DFT results

| Crystal | Space group | Theory | net magnetization [μB/atom] |
|---|---|---|---|
| V₃FeCo₄ | Amm2 | r²SCAN | 0.4 |